DFT results

At the rev-vdW-DF2 level, the reaction RhCp(CO)2* → RhCp(CO)* + CO* on Rh(211) (remark: this method missed its lab check; a lower path, on which other bonds change too, may exist; the barrier may be far too high, as the path may not begin at the reactant's lowest pose; it probably has a faster way to split) shows an energy of the transition state relative to the gas-phase reactant of -4.07 eV.
At the RPBE//rev-vdW-DF2 level, the dissociation AlH2(Me-amd)* → AlH2* + Me-amd* on the Cu(111) surface (Me-amd: N,N'-dimethylacetamidinate) (remark: DFT didn't follow the whole path; a reactant or product has no intact minimum) shows an energy of the transition state relative to the gas-phase reactant of 1.06 eV.
At the RPBE//rev-vdW-DF2 level, the reaction MoCl4* → MoCl3* + Cl* on Mo(110) precovered with 8.0 Cl per nm² (1.12 nm² cell) (remark: the barrier may be far too high, as the path may not begin at the reactant's lowest pose; any barrier to entering the layer is left out) shows an energy of the transition state relative to the gas-phase reactant of 2.72 eV.
At the r2SCAN+rVV10//rev-vdW-DF2 level, the conversion of molecularly adsorbed O2 to 2 surface-bound O atoms on Si-terminated MoSi2(112) (tetragonal phase, preadsorbed O areal density 12.1 nm⁻²) (simulation cell of 1.24 nm² in the surface plane) (remark: the same calculation in rev-vdW-DF2 missed its lab check on clean surfaces' barriers; the layer has a lower arrangement that the search missed; the surface itself rearranges; the layer rearranges into a higher form than its reference, and a lower one may exist; may include a further rebuilding of the surface; the path may rise further; any barrier to entering the layer is left out; only an estimate, as no saddle converged) shows an energy of the transition state relative to the gas-phase reactant of -2.26 eV.